Simulation summary

| Crystal | Space group | Method | Electronic band gap Eg at the r²SCAN+SOC level [eV] |
|---|---|---|---|
| TeSeO4 | #46 | r2SCAN with spin-orbit coupling | 3.34 |
| Pb2BrCl3 | #12 | r2SCAN with spin-orbit coupling | 2.89 |